Calculated properties

[ωB97M-V/SMD//B3LYP-D4] acid hydrolysis of the Zn–S bond in the ZnS cluster model Zn(OH)(H2O)2-SH by aqueous H3O⁺, 3 more waters included explicitly, 1 mol dm⁻³ etchant, proceeds by hydrolysis (remark: this method missed its lab check; the change with temperature is unreliable; the metal has fewer neighbors than in many solids, so may react far more easily than its film; the metal may hold too few waters; ωB97M-V's barriers on metals are below measured ones): overall free-energy barrier ΔG‡ (80 °C, largest climb from the reactants or any earlier minimum) = 55.7 kJ/mol, log₁₀(k_TST/s⁻¹) per bond (80 °C, [etchant] = 1 M) = 4.6, overall free-energy barrier ΔG‡ (160 °C, largest climb from the reactants or any earlier minimum) = 55.8 kJ/mol, log₁₀(k_TST/s⁻¹) per bond (160 °C, [etchant] = 1 M) = 6.2
[ωB97M-V/SMD//B3LYP-D4] the aqueous oxidation of the Si-Si bond of SiF3-Si(SiH3)(GeH3)2 (a cluster model of SiGe) by HO2⁻, 3 further explicit waters, etchant at 1 mol/L, multistep oxidation (remark: this method missed its lab check; the change with temperature is unreliable): overall free-energy barrier ΔG‡ (80 °C, largest climb from the reactants or any earlier minimum) = 39.6 kJ/mol, log₁₀(k_TST/s⁻¹) per bond (80 °C, [etchant] = 1 M) = 7.0